First-principles data

[DD-PBE0 on HSE06 geometries] GaN, Mn_{Ga}-Ge_{Ga} complex, charge 0, spin 5/2, about C1 symmetry, nucleus: Ga with 4 N at 1.89 to 2.01 Å, 3.18 Å from the atom with the most spin: quadrupole coupling eQVzz/h of ⁶⁹Ga = 19.0 MHz, net spin on the atom (in its Voronoi cell) = 0.011 electrons